formula, space group, system, method, remark, result
ZnInGaO4, R3m, "substitutional H on the O site, Wyckoff site 3a, neighbours Ga: 1, Zn: 3, mean distance 1.98 Å, each chemical potential equal to the energy per atom of the pure element", r2SCAN with HSE06 band edges, not checked against measurements, defect formation energy E^f for a mid-gap Fermi level 2.31 eV; thermodynamically stable charge state at EF = E_VBM + Eg/2 1 e
HfZrO4, P-1, "Si on Zr's site, an ordered alloy, in the growth that favours it most, with chemical potentials relative to the elements of -7.11 eV for Si and -9.04 eV for Zr", r2SCAN with HSE06 band edges, not checked against measurements, defect formation energy E^f for a mid-gap Fermi level 2.79 eV
hexagonal La2O3, -, "substitutional Ge on the La site, atoms exchanged with reservoirs of the pure elements", rev-vdW-DF2 with HSE06 band edges, not checked against measurements, defect formation energy E^f for a mid-gap Fermi level 5.42 eV; thermodynamically stable charge state at EF = E_VBM + Eg/2 1 e
4H-SiC, -, "interstitial Al, atoms exchanged with reservoirs of the pure elements", rev-vdW-DF2 with HSE06 band edges, a lower state may be missing; an unsure finite-size correction; not checked against measurements, defect formation energy E^f for a mid-gap Fermi level 6.19 eV; thermodynamically stable charge state at EF = E_VBM + Eg/2 3 e
ordered Ga0.125Al0.875N, Cm, "interstitial Cr, ordered alloy, chemical potentials referenced to the elemental phases", r2SCAN with HSE06 band edges, a lower state may be missing; an unsure finite-size correction; not checked against measurements, defect formation energy E^f for a mid-gap Fermi level 6.13 eV; thermodynamically stable charge state at EF = E_VBM + Eg/2 2 e
bixbyite In2O3, Ia-3, "interstitial C, with the pure elements as reservoirs", r2SCAN with HSE06 band edges, a lower state may be missing; an unsure finite-size correction; not checked against measurements, defect formation energy E^f for a mid-gap Fermi level -0.42 eV; thermodynamically stable charge state at EF = E_VBM + Eg/2 4 e
Si-I, -, "substitutional Ca dopant, atoms exchanged with reservoirs of the pure elements", rev-vdW-DF2 with HSE06 band edges, not converged with the cell's size; not checked against measurements, defect formation energy E^f for a mid-gap Fermi level 2.67 eV; thermodynamically stable charge state at EF = E_VBM + Eg/2 0.00 e
cadmoselite (CdSe), -, "substitutional Br on the Se site, atoms exchanged with reservoirs of the pure elements", r2SCAN+rVV10 with HSE06 band edges, not checked against measurements, defect formation energy E^f for a mid-gap Fermi level -0.39 eV; thermodynamically stable charge state at EF = E_VBM + Eg/2 1 e
2H-MoS2, P63/mmc, "interstitial Si, atoms exchanged with reservoirs of the pure elements", HSE06, a lower state may be missing; not checked against measurements, defect formation energy E^f for a mid-gap Fermi level 3.38 eV; thermodynamically stable charge state at EF = E_VBM + Eg/2 2 e; charge-state +2 formation energy (EF at the VB maximum) 1.93 eV; charge-state +1 formation energy (EF at the VB maximum) 2.75 eV; charge-state -2 formation energy (EF at the VB maximum) 5.85 eV
ferroelectric LiNbO3, R3c, "interstitial Ru, atoms exchanged with reservoirs of the pure elements", HSE06, a lower state may be missing; the guest may have taken a host atom's site; a hybrid suits this metal reservoir poorly; not checked against measurements, defect formation energy E^f for a mid-gap Fermi level 0.22 eV; thermodynamically stable charge state at EF = E_VBM + Eg/2 4 e; charge-state +4 formation energy (EF at the VB maximum) -10.24 eV; charge-state +3 formation energy (EF at the VB maximum) -7.56 eV; charge-state +2 formation energy (EF at the VB maximum) -4.61 eV; charge-state +1 formation energy (EF at the VB maximum) -0.25 eV
zinc blende CdS, F-43m, "substitutional W on the Cd site, atoms exchanged with reservoirs of the pure elements", HSE06, a hybrid suits this metal reservoir poorly; not checked against measurements, defect formation energy E^f for a mid-gap Fermi level 2.20 eV; thermodynamically stable charge state at EF = E_VBM + Eg/2 2 e; charge-state +4 formation energy (EF at the VB maximum) -0.31 eV; charge-state +3 formation energy (EF at the VB maximum) -0.22 eV; charge-state +2 formation energy (EF at the VB maximum) 0.09 eV; charge-state +1 formation energy (EF at the VB maximum) 1.88 eV
zinc blende InSb, F-43m, "substitutional Sn on the Sb site, atoms exchanged with reservoirs of the pure elements", HSE06, an unsure finite-size correction; not checked against measurements, defect formation energy E^f for a mid-gap Fermi level 0.99 eV; thermodynamically stable charge state at EF = E_VBM + Eg/2 -1 e; charge-state 0 formation energy (EF at the VB maximum) 1.07 eV; charge-state -1 formation energy (EF at the VB maximum) 1.17 eV
zinc blende AlSb, -, "substitutional Mg on the Al site, atoms exchanged with reservoirs of the pure elements", rev-vdW-DF2 with HSE06 band edges, not checked against measurements, defect formation energy E^f for a mid-gap Fermi level 0.01 eV; thermodynamically stable charge state at EF = E_VBM + Eg/2 -1 e
2H-WSe2, -, "interstitial P, atoms exchanged with reservoirs of the pure elements", rev-vdW-DF2 with HSE06 band edges, a lower state may be missing; not checked against measurements, defect formation energy E^f for a mid-gap Fermi level 2.51 eV; thermodynamically stable charge state at EF = E_VBM + Eg/2 -1 e
anatase TiO2, -, "interstitial Al, atoms exchanged with reservoirs of the pure elements", rev-vdW-DF2 with HSE06 band edges, a lower state may be missing; not checked against measurements, defect formation energy E^f for a mid-gap Fermi level -6.43 eV; thermodynamically stable charge state at EF = E_VBM + Eg/2 3 e
alpha-Si3N4, -, "interstitial As, atoms exchanged with reservoirs of the pure elements", rev-vdW-DF2 with HSE06 band edges, a lower state may be missing; not checked against measurements, defect formation energy E^f for a mid-gap Fermi level 5.21 eV; thermodynamically stable charge state at EF = E_VBM + Eg/2 0.00 e
ferroelectric LiTaO3, R3c, "Mo on Ta's site, with the pure elements as reservoirs", rev-vdW-DF2 with HSE06 band edges, not checked against measurements, defect formation energy E^f for a mid-gap Fermi level 3.04 eV; thermodynamically stable charge state at EF = E_VBM + Eg/2 1 e
tetragonal rutile SnO2, -, "interstitial Fe, atoms exchanged with reservoirs of the pure elements", r2SCAN with HSE06 band edges, a lower state may be missing; an unsure finite-size correction; not checked against measurements, defect formation energy E^f for a mid-gap Fermi level -0.66 eV; thermodynamically stable charge state at EF = E_VBM + Eg/2 3 e
diamond-cubic Ge, -, "substitutional La dopant, atoms exchanged with reservoirs of the pure elements", r2SCAN with HSE06 band edges, an unsure finite-size correction; not converged with the cell's size; not checked against measurements, defect formation energy E^f for a mid-gap Fermi level 0.81 eV; thermodynamically stable charge state at EF = E_VBM + Eg/2 1 e
ordered Sc0.125Al0.875N, Cm, "substitutional C on the N site, ordered alloy, 4b site with 3 Al and 1 Sc nearest neighbors at an average distance of 1.91 Å, chemical potentials set to those of the pure elements", rev-vdW-DF2 with HSE06 band edges, not checked against measurements, defect formation energy E^f for a mid-gap Fermi level 4.30 eV; thermodynamically stable charge state at EF = E_VBM + Eg/2 -1 e
sinoite (Si2ON2), -, "substitutional Cl on the O site, atoms exchanged with reservoirs of the pure elements", HSE06, not checked against measurements, defect formation energy E^f for a mid-gap Fermi level 4.99 eV; thermodynamically stable charge state at EF = E_VBM + Eg/2 1 e; charge-state +1 formation energy (EF at the VB maximum) 1.69 eV; charge-state -1 formation energy (EF at the VB maximum) 9.78 eV
ordered Ge0.25Si0.75, P-4m2, "substitutional Gd on the Ge site, ordered alloy, chemical potentials referenced to the elemental phases", HSE06, the guest's 4f shell is frozen; not checked against measurements, defect formation energy E^f for a mid-gap Fermi level 2.40 eV; thermodynamically stable charge state at EF = E_VBM + Eg/2 -1 e; charge-state +1 formation energy (EF at the VB maximum) 2.28 eV; charge-state 0 formation energy (EF at the VB maximum) 2.43 eV; charge-state -1 formation energy (EF at the VB maximum) 2.86 eV
corundum-type Ga2O3, -, "substitutional Zn on the Ga site, atoms exchanged with reservoirs of the pure elements", r2SCAN with HSE06 band edges, not checked against measurements, defect formation energy E^f for a mid-gap Fermi level 2.18 eV; thermodynamically stable charge state at EF = E_VBM + Eg/2 -1 e
2H-MoTe2, P63/mmc, "Re on Mo's site, with the pure elements as reservoirs", rev-vdW-DF2 with HSE06 band edges, not checked against measurements, defect formation energy E^f for a mid-gap Fermi level 1.17 eV; thermodynamically stable charge state at EF = E_VBM + Eg/2 1 e
luzonite Ga3AlAs4, P-43m, "Zn on Al's site, an ordered alloy, with the pure elements as reservoirs", HSE06, not checked against measurements, defect formation energy E^f for a mid-gap Fermi level 0.69 eV; thermodynamically stable charge state at EF = E_VBM + Eg/2 -1 e; charge-state -1 formation energy (EF at the VB maximum) 1.52 eV
monoclinic As2Se3, P21/c, "interstitial N, with the pure elements as reservoirs", r2SCAN+rVV10 with HSE06 band edges, a lower state may be missing; not checked against measurements, defect formation energy E^f for a mid-gap Fermi level 1.84 eV; thermodynamically stable charge state at EF = E_VBM + Eg/2 -1 e
h-BN, P63/mmc, "Y on B's site, with the pure elements as reservoirs", HSE06, a hybrid suits this metal reservoir poorly; not checked against measurements, defect formation energy E^f for a mid-gap Fermi level 3.67 eV; thermodynamically stable charge state at EF = E_VBM + Eg/2 0.00 e; charge-state +1 formation energy (EF at the VB maximum) 3.03 eV; charge-state 0 formation energy (EF at the VB maximum) 3.67 eV; charge-state -1 formation energy (EF at the VB maximum) 8.73 eV
wurtzite ZnO, P63mc, "Ca on Zn's site, with the pure elements as reservoirs", r2SCAN with HSE06 band edges, not checked against measurements, defect formation energy E^f for a mid-gap Fermi level -2.52 eV; thermodynamically stable charge state at EF = E_VBM + Eg/2 0.00 e
monoclinic HfO2, -, "interstitial Si, atoms exchanged with reservoirs of the pure elements", HSE06, a lower state may be missing; not checked against measurements, defect formation energy E^f for a mid-gap Fermi level 1.26 eV; thermodynamically stable charge state at EF = E_VBM + Eg/2 4 e; charge-state +4 formation energy (EF at the VB maximum) -10.11 eV; charge-state +2 formation energy (EF at the VB maximum) -3.50 eV; charge-state 0 formation energy (EF at the VB maximum) 5.80 eV
zinc blende InP, F-43m, "substitutional Cl on the P site, atoms exchanged with reservoirs of the pure elements", r2SCAN+rVV10 with HSE06 band edges, not checked against measurements, defect formation energy E^f for a mid-gap Fermi level -0.37 eV; thermodynamically stable charge state at EF = E_VBM + Eg/2 2 e
2H-MoSe2, -, "substitutional B on the Se site, atoms exchanged with reservoirs of the pure elements", HSE06, not checked against measurements, defect formation energy E^f for a mid-gap Fermi level 2.96 eV; thermodynamically stable charge state at EF = E_VBM + Eg/2 -1 e; charge-state 0 formation energy (EF at the VB maximum) 3.44 eV; charge-state -1 formation energy (EF at the VB maximum) 3.66 eV
In3AlAs4, P-43m, "Ge on Al's site, an ordered alloy, with the pure elements as reservoirs", HSE06, not checked against measurements, defect formation energy E^f for a mid-gap Fermi level 1.21 eV; thermodynamically stable charge state at EF = E_VBM + Eg/2 1 e; charge-state +1 formation energy (EF at the VB maximum) 0.69 eV